Simulation summary

Compound & Case & Theory & Remark & Result \\
\hline
amorphous SiO2 with 4.1 OH per nm² & full inhibitor layer of phenylphosphonic acid (bound by PhPO3H2 + OH* → PC6H6O3* + H2O), 1.45 nm² cell, 3.4 molecules per nm² & optB88-vdW//r²SCAN+rVV10 & r2SCAN+rVV10 missed its lab check on layers' densities and losses; one patch of a glass that a learned potential made; the slab has a lower form & mean reaction energy per molecule -0.90 eV; reaction energy for re-adsorption of the most weakly bound molecule -0.57 eV \\
oxygen atom transfer between WOF$_4$ and CO to give WF$_4$ and CO$_2$ in the gas phase & - & transition-state theory with Eckart tunneling on ωB97M-V//ωB97X-D3(BJ) & this method missed its lab check on rates; part of the path wasn't followed, so the barrier may be higher; a far lower saddle may exist & log10(k$_∞$/cm³ molecule⁻¹ s⁻¹) at 100 °C -38.6; log10(k$_∞$/cm³ molecule⁻¹ s⁻¹) at 200 °C -33.3; log10(k$_∞$/cm³ molecule⁻¹ s⁻¹) at 300 °C -29.8; log10(k$_∞$/cm³ molecule⁻¹ s⁻¹) at 400 °C -27.4 \\
gaseous Al(SH)⁺ & doublet, cation of: (sulfanyl)aluminium & ωB97X-D3(BJ) & - & harmonic wavenumber of normal mode 1 of 3 in order of increasing frequency 502 cm^-1; harmonic wavenumber of normal mode 2 of 3 in order of increasing frequency 636 cm^-1; harmonic wavenumber of normal mode 3 of 3 in order of increasing frequency 2681 cm^-1 \\
TaCl$_4$(OH$_2$) + Cl⁻ channel of DEA to gaseous TaCl$_5$(OH$_2$) & - & B2GP-PLYP-D3(BJ)//ωB97X-D3(BJ) & not checked against measurements & 0 K thermochemical threshold energy 0.26 eV \\